Simulation summary

Task: estimate the r2SCAN+rVV10 result for zirconium monogermanide (001) grown on 1T'-MoTe<sub>2</sub>(001).
Answer: work of separation 0.833 J/m², shortest distance across 2.79 Å and contact potential -0.923 eV

Task: estimate the r2SCAN+rVV10 result for F-43m AlAs(111)B on I222 Ag2BaSnSe4(010), fit 2.
Answer: work of separation 1.14 J/m², shortest distance across 2.40 Å and interface dipole 0.0419 eV